Computed values

Hf2Mo2C3 (C2/m) / HSE06 hybrid DFT / density of states N(E) averaged over approximately E$_{F}$ ± 0.2 eV: 0.334 states/eV per atom